Calculated properties

Calculations on monoclinic Mg3ZnS2Se2 (space group C2) with LDA yield an energy of mixing from Mg2SSe and Zn2SSe in the I-42d structure of 15.97 meV/atom.
Calculations on monoclinic MgZnSSe (space group Cc) with PBEsol+D3(BJ) (remark: doubtful: it includes the strain energy of another functional's geometry) yield an energy of mixing from Mg2SSe and Zn2SSe in the I-42d structure of 11.69 meV/atom.